Simulation summary

compound	symmetry	case	lab value	theory	remark	result
OsSSb(001) surface	P2₁/c	d_slab = 8.7 Å	-	DFT-PBEsol	-	mean distance to the nearest neighbour 2.367 Å; distance between the film's outermost nuclei 6.946 Å; shortest distance between two atoms 2.240 Å
rock-salt InAs	Fm-3m	(001) surface, 11.3 Å film	InAs (F-43m): surface energy 0.43 J/m² (single crystal, (110) face, indentation)	DFT-PBEsol	-	surface energy 0.40 J/m²
thorium scandium arsenide (ThSc₃As₄)	Pm3̄m	-	-	PET-MAD-S 1.6 (machine-learned potential)	-	energy of formation -1.51 eV per atom
Ni-Cu compound NiCu	C2/m	(100)-oriented surface, d_slab = 16.2 Å	-	vdW-DF-C09	doubtful: it includes the strain energy of another functional's geometry	surface energy 2.43 J/m²
C15 TaV2	Fd-3m	neutral Ta vacancy, 24-atom cell, Ta-rich	-	DFT-PBE	-	defect formation energy 5.39 eV
sodium silver gold fluoride (NaAgAu₂F₈)	I422	-	-	PET-MAD-S 1.6 (machine-learned potential)	-	bulk modulus 44 GPa
cotunnite-type F₂Pb(001) surface	-	d_slab = 11.5 Å	-	DFT-PBEsol	-	ionization potential 6.33 eV
ordered Ge₀.₅Si₀.₅O₂	I4₁md	neutral vacancy on the germanium sublattice, 48-atom host supercell, chemical potentials taken from the elemental phases	-	PET-OMat-S+D3(BJ) (machine-learned potential)	-	defect formation energy 11.48 eV
lanthanum aluminum niobium oxide (LaAlNb₂O₈)	Cm	-	-	vdW-DF-C09	-	volume 14.3 Å³ per atom
NiAs2	Fm-3m	-	-	DFT-PBEsol	-	density of states within about 0.2 eV of the Fermi level 0.297 states/eV per atom
CdHgBe2S4	P3m1	(11-20) surface, 9.3 Å film	-	PBE+D3(BJ)	doubtful: it includes the strain energy of another functional's geometry	surface energy 0.22 J/m²
GeO₆Ti₂	C2	-	-	DFT-PBEsol	-	static permittivity 7.2
L12 Cu₃Pd(111) surface	Pm3̄m	d_slab = 6.4 Å	-	PET-OMat-S (machine-learned potential)	-	surface energy 1.40 J/m²
Ge₂Sb₆SnTe₁₂	-	two-dimensional (2D) nanosheet	-	DFT-PBEsol	-	ionization potential 4.78 eV
yttrium lutetium oxide (YLuO₃)	P3m1	-	-	revPBE	doubtful: it includes the strain energy of another functional's geometry	energy of formation -3.38 eV per atom
Cu-Al compound CuAl₅	Cmmm	-	-	rev-vdW-DF2	-	density of states within about 0.4 eV of the Fermi level 0.366 states/eV per atom
indium gallium aluminum arsenide (InGaAl₁₀As₁₂)	Amm2	-	-	DFT-PBEsol	-	volume 23.2 Å³ per atom
fcc Co(001) surface	-	d_slab = 5.2 Å	Co (fcc, Fm-3m): work function 5 eV	DFT-PBE	-	work function 4.72 eV
ordoñezite (O₆Sb₂Zn)	-	(100)-oriented surface, d_slab = 4.7 Å	-	PET-OMAD-S (machine-learned potential)	-	surface energy 1.12 J/m²
strontium aluminum silicide (SrAl₂Si₂)	P3̄m1	(112̄0)-oriented surface, d_slab = 12.5 Å	-	DFT-PBEsol	-	surface energy 0.87 J/m²
ordered Mg₀.₅Zn₀.₅O(101) surface	I4₁/amd	d_slab = 7.7 Å	-	PBE0@PBE	-	electron affinity 3.43 eV
delafossite CoO₂Pd(112̄0) surface	R3̄m	d_slab = 4.2 Å	-	DFT-PBEsol	-	density of states within about 0.2 eV of the Fermi level 0.882 states/eV per atom
ordered Mg₀.₅Zn₀.₅SnO₃	R3	neutral antisite tin on the zinc sublattice, 40-atom host supercell, chemical potentials taken from the elemental phases	-	DFT-PBE	-	defect formation energy 1.69 eV
K2S	Fm-3m	(111) surface, 12.7 Å film	-	DFT (LDA)	doubtful: it includes the strain energy of another functional's geometry	surface energy 0.25 J/m²
ordered BaZr₀.₅Ti₀.₅O₃	P4mm	-	-	DFT-PBEsol	-	volume 13.8 Å³ per atom
PbSnSeTe	R3m	(11-20) surface, 6.6 Å film	-	DFT-PBE	-	ionization potential 4.37 eV
ordered Hg₀.₄Zn₀.₆S	-	(112̄0)-cut slab, thickness: approx. 8 Å, indexing: ordered cell, substitution: Se for outermost S	-	PBE0@PBE	-	calculated band gap 3.08 eV
titanium iridium oxide (TiIrO₄)	Cmmm	(010)-oriented surface, d_slab = 13.0 Å	-	PW91	-	density of states within about 0.2 eV of the Fermi level 0.486 states/eV per atom
ordered Si₀.₂₅Ge₀.₇₅	P4̄m2	bismuth atom occupying a silicon lattice site, 1-in-8 replacement	-	DFT-PBE	doubtful: it includes the strain energy of another functional's geometry	substitution energy 1.09 eV
barium iridium phosphide (BaIr₂P₂)	I4/mmm	-	-	DFT-r2SCAN	-	density of states within about 0.4 eV of the Fermi level 0.434 states/eV per atom
V-W compound VW₃	Cmmm	-	-	DFT (LDA)	doubtful: it includes the strain energy of another functional's geometry	energy of formation -0.04 eV per atom
ordered W₀.₅Mo₀.₅S₂	C2/m	two-dimensional (2D) nanosheet, 3-layer slab	-	DFT-PBE	-	ionization potential 5.24 eV